First-principles data

We ran PET-OMat-S (machine-learned potential) on TaWRu<sub>4</sub>In<sub>2</sub> (space group No. 166) (superlattice, 2/2 stacking) and found that its E<sub>form</sub> is -0.08 eV/atom.

When MgMnSe2 (space group P4/mmm) (3 + 3 superlattice) is calculated with DFT-PBEsol (remark: not the ground state), the E<sub>form</sub> is -0.74 eV/atom.

We ran MS2 on ScRh<sub>2</sub>NiB (space group No. 123) (remark: doubtful: it includes the strain energy of another functional's geometry) and found that its E<sub>form</sub> is -0.65 eV/atom.

We ran DFT-r2SCAN on Zr<sub>2</sub>Co<sub>2</sub>Pd (space group No. 71) and found that its E<sub>form</sub> is -0.32 eV/atom.